First-principles data

We ran MACE-MPA-0 (machine-learned potential) on Ni6Pt7Co (C2/m, #12) and found that its formation energy is -0.09 eV per atom.
We ran rVV10 on ScGe2SbTe5 (P3m1, #156) and found that its formation energy is -0.40 eV per atom.
When SrSnZrTiO6 (F-43m) is calculated with PBE, the formation energy is -2.73 eV per atom.
We ran r²SCAN+rVV10 on GeSb2Se2Te2 (R-3m, #166) (remark: doubtful: it includes the strain energy of another functional's geometry) and found that its formation energy is 0.00 eV per atom.
When Sn3In5Cu3Sb (Amm2, #38) is calculated with PBEsol, the formation energy is 0.03 eV per atom.
We ran PBE on SnFe2V (Ama2, #40) and found that its formation energy is 0.03 eV per atom.
When lanthanum zinc titanate (Fm-3m, #225) is calculated with MACE-MPA-0 (machine-learned potential), the formation energy is -3.02 eV per atom.
When SnAgCa2 (Amm2, #38) is calculated with PBE+D3(BJ) (remark: doubtful: it includes the strain energy of another functional's geometry), the formation energy is -0.50 eV per atom.
We ran LDA on LaLuNb2O8 (C2) and found that its formation energy is -3.46 eV per atom.
We ran r²SCAN on Ni5PtCo2 (P4/mmm, #123) (remark: doubtful: it includes the strain energy of another functional's geometry) and found that its formation energy is -0.03 eV per atom.
When Nb2HfPb3O9 (Cmmm, #65) is calculated with BLYP, the formation energy is -2.33 eV per atom.
When Au2LiKS2 (Amm2, #38) is calculated with PET-MAD-S 1.6+D3(BJ) (machine-learned potential), the formation energy is -0.77 eV per atom.
We ran PBEsol on VAsBr (Cmmm, #65) and found that its formation energy is -0.32 eV per atom.
When Ti3TaSi4 (Pmmm, #47) is calculated with PW91 (remark: doubtful: it includes the strain energy of another functional's geometry), the formation energy is -0.43 eV per atom.
When Lu2LaAlO6 (I4/m) is calculated with MACE-MPA-0 (machine-learned potential), the formation energy is -3.09 eV per atom.
We ran SevenNet-l3i5 (machine-learned potential) on Zn2Ca5O7 (C2/m, #12) and found that its formation energy is -2.45 eV per atom.
When PbHgLi2 (P63/mmc, #194) is calculated with PBEsol, the formation energy is -0.23 eV per atom.
We ran PBE on Au2InSb3 (Imm2, #44) and found that its formation energy is -0.02 eV per atom.
As measured, GeO2 (phase not stated) has a formation enthalpy of -538 kJ/mol, or -1.86 eV/atom (298 K). When fluorite-type germania is calculated with TPSS (remark: doubtful: it includes the strain energy of another functional's geometry), the formation energy is -1.07 eV per atom.
We ran vdW-DF-cx on WHfO5 (I4mm, #107) and found that its formation energy is -2.67 eV per atom.
When Zn4SnSiO8 (P2/m) is calculated with TPSS (remark: doubtful: it includes the strain energy of another functional's geometry), the formation energy is -1.69 eV per atom.
As measured, Nb2O5 (phase not stated) has a formation enthalpy of -1910 kJ/mol (298 K). When niobium(V) oxide (Pbam, #55) is calculated with RPBE (remark: doubtful: it includes the strain energy of another functional's geometry), the formation energy is -2.54 eV per atom.
When SnSi2O6 (C222, #21) is calculated with SCAN (remark: doubtful: it includes the strain energy of another functional's geometry), the formation energy is -2.50 eV per atom.
When MnCu5O4 (Aea2, #41) is calculated with PBE+U, the formation energy is -0.82 eV per atom.